Computed values

Formula  Space group  System  Functional  Remark  Result
reaction of W(CH3)6 with HBr to form W(CH3)5Br and CH4 in the gas phase  -  -  ωB97M-V//ωB97X-D3(BJ)  this method missed its lab check on transition metals' reaction enthalpies  molar reaction enthalpy ΔrH at T = 298 K -151.6 kJ/mol; Gibbs free energy of reaction at 100 °C and 1 bar -149.6 kJ/mol; Gibbs free energy of reaction at 200 °C and 1 bar -148.6 kJ/mol; Gibbs free energy of reaction at 300 °C and 1 bar -147.2 kJ/mol; Gibbs free energy of reaction at 400 °C and 1 bar -145.6 kJ/mol
initially unpassivated rhodium (111) surface with oxygen adsorbed to an areal density of 1.3 atoms/nm²  -  0.75 nm² cell  r2SCAN+rVV10  from a provisional projection; its electronic state is in doubt; r2SCAN+rVV10's magnetism here may be an artefact  average O-Rh ICOHP for added O at an fcc hollow site bonded to 3 Rh -3.36 eV; O–Rh bond order ⟨ICOBI⟩ for added O with 3-fold Rh coordination in an fcc hollow 0.47
(OH2)_S in free-standing monolayer 2H-MoS2  -  -  r2SCAN+rVV10  -  stable defect charge q (EF = midgap) 0.00 e
the reaction N2O* → N2* + O* on Ru(0001) precovered with 1.3 PhEt per nm²  -  1.59 nm² cell, PhEt: ethylbenzene  r2SCAN+rVV10//rev-vdW-DF2  the same calculation in rev-vdW-DF2 missed its lab check on clean surfaces' barriers  Ea from the adsorbed reactant 0.18 eV; activation energy of the reverse reaction from the separately adsorbed products 2.96 eV; Ea,app (from the gas-phase reactant) -1.48 eV
Ti-O bond breaking by acid hydrolysis (H3O⁺, aqueous) in the Ti(OH)3-OTi(OH)3 cluster model of TiO2  -  2 further explicit waters, etchant at 1 mol/L, hydrolysis  PBE0-D3(BJ)/SMD//B3LYP-D4  this method missed its lab check; the metal has fewer neighbors than in many solids, so may react far more easily than its film; the metal may hold too few waters; ωB97M-V's barriers on metals are below measured ones; forms with a further bridge, which can be much lower, were left out  ΔG‡(25 °C, largest rise from reactants or any earlier minimum) 38.0 kJ/mol; log10 of the per-bond transition state theory rate in s⁻¹ at 25 °C in 1 M etchant 6.1
alpha-quartz silica  No. 154  defect pair of tin replacing silicon and sulfur replacing oxygen, charge +3, spin 1/2, about C1 symmetry, nucleus: O with 2 Si at 1.59 to 1.63 Å, 3.91 Å from the atom with the most spin  HSE06  -  isotropic ¹⁷O hyperfine constant A_iso -1.71 MHz; ¹⁷O anisotropic HFCC A_aniso (A∥ = A_iso + 2A_aniso) -0.80 MHz; e²qQ/h for ¹⁷O -5.46 MHz; quadrupolar asymmetry parameter ηQ 0.18; spin-up minus spin-down electron count in the atom's Voronoi cell 0.004 electrons; site-projected net spin of p character (PAW sphere) 0.003 electrons
wurtzite ZnO with Ca on 16.7% of the cation sites  -  stress-free, one quasi-random Zn40Ca8O48 cell  HSE06 on r2SCAN+rVV10 geometries  this method missed its lab check  calculated electronic band gap (counting any defect levels) 2.99 eV
(111) face of bare aluminum  -  ordered monolayer of the carboxylic acid C7H5F9O2 (R-COOH → RCOO* + ½ H2, R = 1H,1H,2H,2H-perfluorohexyl), 2.9 molecules per nm², 1 per cell  rev-vdW-DF2  not checked against measurements  work function of the surface without the monolayer 4.22 eV